formula  symmetry  system  theory  result
WMoP3Bi  Cm  -  PET-MAD-S 1.6 (machine-learned potential)  incompressibility 147 GPa
Mg2CdCaSe4  Cm  on the lattice of Mg2CdCaS4  HSE06@PBE  calculated electronic band gap 2.8 eV
ordered Cs0.25Rb0.75H  Pm-3m  -0.75% uniaxial strain parallel to [110]  HSE06@PBE  calculated electronic band gap 3.4 eV
Ga2AlPSb2  P3m1  -  DFT (r2SCAN)  atomic volume 26 Å^3/atom